Simulation summary

At the r2SCAN level, an O atom (bonded to 1 Ga and 3 Zn; 3.73 Å from the defect) at interstitial H (charge +1; as a hydroxyl; nearest metals Zn at 2.3 Å, Zn at 2.4 Å, Zn at 2.5 Å, In at 2.5 Å and In at 2.7 Å) in a-InGaZnO4 (remark: not checked against measurements; a learned potential made the glass; without the cell's charged background, about 0.2 eV higher per unit of positive charge; with the core hole its sign may differ) shows an initial-state O 1s core-level binding energy shift relative to the O average in the defect-free film of 0.35 eV and an initial-state oxygen 1s core-electron binding energy minus that of the same atom without the defect of 0.40 eV.
According to r2SCAN, an O atom (of a hydroxyl; neighbours Zn at 2.05 Å (which has 5 O), In at 2.16 Å (6 O), In at 2.63 Å (6 O); H at 0.975 Å; 0.97 Å from the defect) at interstitial H (charge +1; as a hydroxyl; nearest metals Zn at 2.4 Å, Ga at 2.5 Å, In at 2.6 Å, In at 2.9 Å and Ga at 3.0 Å) in In-Ga-Zn oxide (amorphous, 3:2:1 metal atomic ratio) (remark: not checked against measurements; a learned potential made the glass; without the cell's charged background, about 0.2 eV higher per unit of positive charge; with the core hole its sign may differ) has an initial-state O 1s core-level binding energy shift relative to the O average in the defect-free film of 0.52 eV and an initial-state oxygen 1s core-electron binding energy minus that of the same atom without the defect of 0.82 eV.
According to r2SCAN, an O atom (neighbours Ga at 1.89 Å (which has 5 O), In at 2.11 Å (4 O), In at 2.42 Å (6 O), In at 2.61 Å (6 O); 2.82 Å from the defect) at an O vacancy holding one H (charge -1; as H on metal; the missing O was bonded to 2 In, 1 Ga and 1 Zn; nearest metals In at 1.8 Å, In at 1.9 Å, In at 2.7 Å, In at 3.3 Å and Ga at 3.6 Å) in In-Ga-Zn oxide (amorphous, 5:1:3 metal atomic ratio) (remark: not checked against measurements; a learned potential made the glass; it may ionize in a larger cell; metals trap two of the electrons, and in HSE06 such forms are almost never as stable as charge +1; without the cell's charged background, about 0.2 eV higher per unit of positive charge; with the core hole its sign may differ) has an initial-state O 1s core-level binding energy shift relative to the O average in the defect-free film of -1.01 eV and an initial-state oxygen 1s core-electron binding energy minus that of the same atom without the defect of -1.18 eV.
At the r2SCAN level, an O atom (neighbours Ga at 1.91 Å (which has 5 O), In at 2.12 Å (6 O), In at 2.13 Å (5 O); 2.78 Å from the defect) at an O vacancy (charge 0; the missing O was bonded to 1 In and 2 Ga; nearest metals In at 1.5 Å, Ga at 1.8 Å, Ga at 2.5 Å, Ga at 3.4 Å and Ga at 3.7 Å) in amorphous In-Ga oxide (In:Ga = 1:5) (remark: not checked against measurements; a learned potential made the glass; with the core hole its sign may differ) shows an initial-state O 1s core-level binding energy shift relative to the O average in the defect-free film of -0.19 eV and an initial-state oxygen 1s core-electron binding energy minus that of the same atom without the defect of -0.56 eV.
According to r2SCAN, an O atom (bonded to 2 Ga and 1 Zn; 2.89 Å from the defect) at an O vacancy (charge 0; the missing O was bonded to 1 Ga and 2 Zn; nearest metals Zn at 1.3 Å, Ga at 1.8 Å, Zn at 2.8 Å, Ga at 3.0 Å and Zn at 3.1 Å) in non-crystalline Ga-Zn oxide of metal composition Ga:Zn = 2:1 (remark: not checked against measurements; a learned potential made the glass; includes a lasting rearrangement of the glass; with the core hole its sign may differ) has an initial-state O 1s core-level binding energy shift relative to the O average in the defect-free film of -0.52 eV and an initial-state oxygen 1s core-electron binding energy minus that of the same atom without the defect of -0.12 eV.
At the r2SCAN level, an O atom (bonded to 2 In and 1 Ga; 2.99 Å from the defect) at interstitial H (charge +1; as a hydroxyl; nearest metals Zn at 2.5 Å, Zn at 2.7 Å, Ga at 2.8 Å, In at 2.8 Å and In at 2.9 Å) in In-Ga-Zn oxide (amorphous, 2:2:1 metal atomic ratio) (remark: not checked against measurements; a learned potential made the glass; without the cell's charged background, about 0.2 eV higher per unit of positive charge; with the core hole its sign may differ) shows an initial-state O 1s core-level binding energy shift relative to the O average in the defect-free film of 0.38 eV and an initial-state oxygen 1s core-electron binding energy minus that of the same atom without the defect of 0.10 eV.
At the r2SCAN level, an O atom (bonded to 2 Ga and 2 Zn; 3.54 Å from the defect) at interstitial H (charge +1; as a hydroxyl; nearest metals Ga at 2.4 Å, Ga at 2.5 Å, Ga at 2.5 Å, Zn at 2.6 Å and Zn at 2.7 Å) in non-crystalline Ga-Zn oxide of metal composition Ga:Zn = 1:1 (remark: not checked against measurements; a learned potential made the glass; without the cell's charged background, about 0.2 eV higher per unit of positive charge; with the core hole its sign may differ) shows an initial-state O 1s core-level binding energy shift relative to the O average in the defect-free film of 0.36 eV and an initial-state oxygen 1s core-electron binding energy minus that of the same atom without the defect of 0.21 eV.
At the r2SCAN level, an O atom (bonded to 1 In and 2 Zn; 3.20 Å from the defect) at interstitial H (charge -1; as a hydroxyl; nearest metals Zn at 2.3 Å, In at 2.5 Å, In at 2.8 Å, Zn at 2.8 Å and Ga at 3.1 Å) in In-Ga-Zn oxide (amorphous, 1:1:2 metal atomic ratio) (remark: not checked against measurements; a learned potential made the glass; it may ionize in a larger cell; metals trap two of the electrons, and in HSE06 such forms are almost never as stable as charge +1; includes a lasting rearrangement of the glass; without the cell's charged background, about 0.2 eV higher per unit of positive charge; with the core hole its sign may differ) shows an initial-state O 1s core-level binding energy shift relative to the O average in the defect-free film of -0.40 eV and an initial-state oxygen 1s core-electron binding energy minus that of the same atom without the defect of -0.19 eV.
At the r2SCAN level, an O atom (bonded to 4 In; 3.04 Å from the defect) at an O vacancy holding one H (charge +1; as H on metal; the missing O was bonded to 3 In; nearest metals In at 2.3 Å, In at 2.7 Å, In at 2.8 Å, In at 2.8 Å and In at 3.6 Å) in a-In2O3 (remark: not checked against measurements; a learned potential made the glass; without the cell's charged background, about 0.2 eV higher per unit of positive charge; with the core hole its sign may differ) shows an initial-state O 1s core-level binding energy shift relative to the O average in the defect-free film of 0.49 eV and an initial-state oxygen 1s core-electron binding energy minus that of the same atom without the defect of 0.00 eV.
At the r2SCAN level, an O atom (bonded to 2 In and 2 Zn; 3.20 Å from the defect) at an O vacancy holding one H (charge -1; as H on metal; the missing O was bonded to 1 In and 2 Zn; nearest metals Zn at 1.9 Å, Zn at 2.2 Å, In at 2.4 Å, In at 2.8 Å and Zn at 3.1 Å) in In-Ga-Zn oxide (amorphous, 2:1:3 metal atomic ratio) (remark: not checked against measurements; a learned potential made the glass; it may ionize in a larger cell; metals trap two of the electrons, and in HSE06 such forms are almost never as stable as charge +1; without the cell's charged background, about 0.2 eV higher per unit of positive charge; with the core hole its sign may differ) shows an initial-state O 1s core-level binding energy shift relative to the O average in the defect-free film of -0.22 eV and an initial-state oxygen 1s core-electron binding energy minus that of the same atom without the defect of -0.81 eV.
According to r2SCAN, an O atom (bonded to 2 In and 2 Ga; 3.73 Å from the defect) at an O vacancy (charge +2; the missing O was bonded to 1 In and 2 Ga; nearest metals Ga at 2.1 Å, In at 2.3 Å, Ga at 2.8 Å, In at 3.4 Å and Ga at 3.4 Å) in amorphous In-Ga oxide (In:Ga = 3:1) (remark: not checked against measurements; a learned potential made the glass; includes a lasting rearrangement of the glass; without the cell's charged background, about 0.2 eV higher per unit of positive charge; with the core hole its sign may differ) has an initial-state O 1s core-level binding energy shift relative to the O average in the defect-free film of 1.11 eV and an initial-state oxygen 1s core-electron binding energy minus that of the same atom without the defect of 0.45 eV.
At the r2SCAN level, an O atom (bonded to 4 Ga; to 3 Ga without the defect; 3.77 Å from the defect) at an O vacancy holding one H (charge -1; as H on metal; the missing O was bonded to 4 Ga; nearest metals Ga at 1.2 Å, Ga at 1.5 Å, Ga at 3.2 Å, Ga at 3.4 Å and Ga at 3.4 Å) in a-Ga2O3 (remark: not checked against measurements; a learned potential made the glass; metals trap two of the electrons, and in HSE06 such forms are almost never as stable as charge +1; without the cell's charged background, about 0.2 eV higher per unit of positive charge; with the core hole its sign may differ) shows an initial-state O 1s core-level binding energy shift relative to the O average in the defect-free film of 0.63 eV and an initial-state oxygen 1s core-electron binding energy minus that of the same atom without the defect of 0.11 eV.
According to r2SCAN, an O atom (bonded to 1 In and 3 Zn; 3.35 Å from the defect) at interstitial H (charge +1; as a hydroxyl; nearest metals Zn at 2.3 Å, Zn at 2.5 Å, In at 2.7 Å, Zn at 2.7 Å and In at 2.9 Å) in amorphous In-Zn oxide (In:Zn = 1:1) (remark: not checked against measurements; a learned potential made the glass; includes a lasting rearrangement of the glass; without the cell's charged background, about 0.2 eV higher per unit of positive charge; with the core hole its sign may differ) has an initial-state O 1s core-level binding energy shift relative to the O average in the defect-free film of 0.05 eV and an initial-state oxygen 1s core-electron binding energy minus that of the same atom without the defect of 0.08 eV.
At the r2SCAN level, an O atom (bonded to 2 In and 1 Zn; 3.04 Å from the defect) at interstitial H (charge -1; as H on metal; nearest metals In at 1.7 Å, In at 2.2 Å, Zn at 2.3 Å, Zn at 3.4 Å and In at 3.5 Å) in amorphous In-Ga-Zn oxide (In:Ga:Zn = 10:1:1) (remark: not checked against measurements; a learned potential made the glass; usually not the lowest form at this charge; includes a lasting rearrangement of the glass; without the cell's charged background, about 0.2 eV higher per unit of positive charge; with the core hole its sign may differ) shows an initial-state O 1s core-level binding energy shift relative to the O average in the defect-free film of -0.24 eV and an initial-state oxygen 1s core-electron binding energy minus that of the same atom without the defect of 0.23 eV.
According to r2SCAN, an O atom (bonded to 1 In and 2 Zn; 3.00 Å from the defect) at interstitial H (charge -1; as H on metal; nearest metals Ga at 1.6 Å, Zn at 2.1 Å, In at 2.7 Å, Zn at 3.2 Å and Ga at 3.3 Å) in In-Ga-Zn oxide (amorphous, 1:3:6 metal atomic ratio) (remark: not checked against measurements; a learned potential made the glass; usually not the lowest form at this charge; includes a lasting rearrangement of the glass; without the cell's charged background, about 0.2 eV higher per unit of positive charge; with the core hole its sign may differ) has an initial-state O 1s core-level binding energy shift relative to the O average in the defect-free film of -0.75 eV and an initial-state oxygen 1s core-electron binding energy minus that of the same atom without the defect of -0.31 eV.
According to r2SCAN, an O atom (neighbours Ga at 1.85 Å (which has 4 O), Ga at 1.99 Å (4 O), Zn at 1.99 Å (4 O), In at 2.37 Å (5 O); 2.45 Å from the defect) at an O vacancy (charge 0; the missing O was bonded to 2 In and 1 Ga; nearest metals In at 1.6 Å, Ga at 1.9 Å, In at 2.0 Å, Ga at 3.2 Å and Ga at 3.2 Å) in In-Ga-Zn oxide (amorphous, 1:3:2 metal atomic ratio) (remark: not checked against measurements; a learned potential made the glass; with the core hole its sign may differ) has an initial-state O 1s core-level binding energy shift relative to the O average in the defect-free film of 0.71 eV and an initial-state oxygen 1s core-electron binding energy minus that of the same atom without the defect of 0.53 eV.
At the r2SCAN level, an O atom (bonded to 1 Ga and 3 Zn; 3.78 Å from the defect) at interstitial H (charge -1; as a hydroxyl; nearest metals Zn at 2.2 Å, Ga at 2.3 Å, Zn at 2.5 Å, Zn at 2.6 Å and Zn at 2.7 Å) in non-crystalline Ga-Zn oxide of metal composition Ga:Zn = 1:5 (remark: not checked against measurements; a learned potential made the glass; metals trap two of the electrons, and in HSE06 such forms are almost never as stable as charge +1; includes a lasting rearrangement of the glass; without the cell's charged background, about 0.2 eV higher per unit of positive charge; with the core hole its sign may differ) shows an initial-state O 1s core-level binding energy shift relative to the O average in the defect-free film of 0.10 eV and an initial-state oxygen 1s core-electron binding energy minus that of the same atom without the defect of -0.17 eV.
At the r2SCAN level, an O atom (bonded to 1 In and 3 Zn; 3.33 Å from the defect) at an O vacancy holding one H (charge +1; as H on metal; the missing O was bonded to 4 Zn; nearest metals Zn at 1.9 Å, Zn at 2.1 Å, Zn at 2.4 Å, Zn at 2.8 Å and Zn at 2.9 Å) in In-Ga-Zn oxide (amorphous, 1:1:4 metal atomic ratio) (remark: not checked against measurements; a learned potential made the glass; without the cell's charged background, about 0.2 eV higher per unit of positive charge; with the core hole its sign may differ) shows an initial-state O 1s core-level binding energy shift relative to the O average in the defect-free film of 0.14 eV and an initial-state oxygen 1s core-electron binding energy minus that of the same atom without the defect of 0.03 eV.
At the r2SCAN level, an O atom (bonded to 2 Ga and 1 Zn; 2.61 Å from the defect) at an O vacancy holding one H (charge -1; as H on metal; the missing O was bonded to 2 In and 1 Ga; nearest metals Ga at 1.7 Å, In at 2.1 Å, Zn at 2.7 Å, In at 3.4 Å and Zn at 3.5 Å) in amorphous In-Ga-Zn oxide (In:Ga:Zn = 4:2:3) (remark: not checked against measurements; a learned potential made the glass; it may ionize in a larger cell; metals trap two of the electrons, and in HSE06 such forms are almost never as stable as charge +1; includes a lasting rearrangement of the glass; without the cell's charged background, about 0.2 eV higher per unit of positive charge; with the core hole its sign may differ) shows an initial-state O 1s core-level binding energy shift relative to the O average in the defect-free film of -0.25 eV and an initial-state oxygen 1s core-electron binding energy minus that of the same atom without the defect of -0.10 eV.
According to r2SCAN, an O atom (bonded to 3 Ga; 2.81 Å from the defect) at interstitial H (charge -1; as H on metal; nearest metals Ga at 1.6 Å, Ga at 2.1 Å, Ga at 3.0 Å, Ga at 3.1 Å and Zn at 3.3 Å) in amorphous Ga-Zn oxide (Ga:Zn = 5:1) (remark: not checked against measurements; a learned potential made the glass; usually not the lowest form at this charge; includes a lasting rearrangement of the glass; without the cell's charged background, about 0.2 eV higher per unit of positive charge; with the core hole its sign may differ) has an initial-state O 1s core-level binding energy shift relative to the O average in the defect-free film of 0.48 eV and an initial-state oxygen 1s core-electron binding energy minus that of the same atom without the defect of -0.05 eV.
At the r2SCAN level, an O atom (bonded to 2 In and 1 Ga; 3.02 Å from the defect) at an O vacancy holding one H (charge +1; as H on metal; the missing O was bonded to 4 In; nearest metals In at 2.0 Å, In at 2.3 Å, In at 2.4 Å, In at 2.4 Å and In at 3.4 Å) in In-Ga-Zn oxide (amorphous, 3:1:2 metal atomic ratio) (remark: not checked against measurements; a learned potential made the glass; the structure isn't a minimum in HSE06; includes a lasting rearrangement of the glass; without the cell's charged background, about 0.2 eV higher per unit of positive charge; with the core hole its sign may differ) shows an initial-state O 1s core-level binding energy shift relative to the O average in the defect-free film of -0.13 eV and an initial-state oxygen 1s core-electron binding energy minus that of the same atom without the defect of 0.23 eV.
According to r2SCAN, an O atom (bonded to 3 In and 1 Ga; 3.07 Å from the defect) at interstitial H (charge -1; as a hydroxyl; nearest metals In at 2.7 Å, In at 2.8 Å, In at 2.9 Å, Ga at 2.9 Å and Ga at 2.9 Å) in In-Ga-Zn oxide (amorphous, 2:1:1 metal atomic ratio) (remark: not checked against measurements; a learned potential made the glass; metals trap two of the electrons, and in HSE06 such forms are almost never as stable as charge +1; includes a lasting rearrangement of the glass; without the cell's charged background, about 0.2 eV higher per unit of positive charge; with the core hole its sign may differ) has an initial-state O 1s core-level binding energy shift relative to the O average in the defect-free film of 0.37 eV and an initial-state oxygen 1s core-electron binding energy minus that of the same atom without the defect of -0.01 eV.
At the r2SCAN level, an O atom (bonded to 2 In and 2 Zn; 2.78 Å from the defect) at an O vacancy (charge 0; the missing O was bonded to 4 In; nearest metals In at 1.5 Å, In at 2.1 Å, In at 2.2 Å, In at 2.6 Å and Zn at 3.7 Å) in amorphous In-Ga-Zn oxide (In:Ga:Zn = 5:1:6) (remark: not checked against measurements; a learned potential made the glass; with the core hole its sign may differ) shows an initial-state O 1s core-level binding energy shift relative to the O average in the defect-free film of 0.57 eV and an initial-state oxygen 1s core-electron binding energy minus that of the same atom without the defect of 0.47 eV.
At the r2SCAN level, an O atom (bonded to 1 In and 2 Ga; 3.42 Å from the defect) at interstitial H (charge -1; as a hydroxyl; nearest metals Ga at 2.5 Å, In at 2.7 Å, Ga at 2.8 Å, In at 3.1 Å and Ga at 3.3 Å) in non-crystalline In-Ga oxide of metal composition In:Ga = 1:1 (remark: not checked against measurements; a learned potential made the glass; it may ionize in a larger cell; metals trap two of the electrons, and in HSE06 such forms are almost never as stable as charge +1; includes a lasting rearrangement of the glass; without the cell's charged background, about 0.2 eV higher per unit of positive charge; with the core hole its sign may differ) shows an initial-state O 1s core-level binding energy shift relative to the O average in the defect-free film of 0.46 eV and an initial-state oxygen 1s core-electron binding energy minus that of the same atom without the defect of -0.05 eV.
According to r2SCAN, an O atom (bonded to 2 In and 2 Zn; 3.58 Å from the defect) at an O vacancy (charge 0; the missing O was bonded to 1 In and 3 Zn; nearest metals Zn at 1.7 Å, In at 1.9 Å, Zn at 1.9 Å, Zn at 2.2 Å and Zn at 3.0 Å) in non-crystalline In-Zn oxide of metal composition In:Zn = 1:3 (remark: not checked against measurements; a learned potential made the glass; it may ionize in a larger cell; with the core hole its sign may differ) has an initial-state O 1s core-level binding energy shift relative to the O average in the defect-free film of 0.43 eV and an initial-state oxygen 1s core-electron binding energy minus that of the same atom without the defect of -0.06 eV.
According to r2SCAN, an O atom (bonded to 3 Ga; 2.57 Å from the defect) at an O vacancy (charge 0; the missing O was bonded to 4 Ga; nearest metals Ga at 1.8 Å, Ga at 2.1 Å, Ga at 2.3 Å, Ga at 2.3 Å and Ga at 3.2 Å) in amorphous In-Ga oxide (In:Ga = 1:2) (remark: not checked against measurements; a learned potential made the glass; with the core hole its sign may differ) has an initial-state O 1s core-level binding energy shift relative to the O average in the defect-free film of -0.08 eV and an initial-state oxygen 1s core-electron binding energy minus that of the same atom without the defect of 0.56 eV.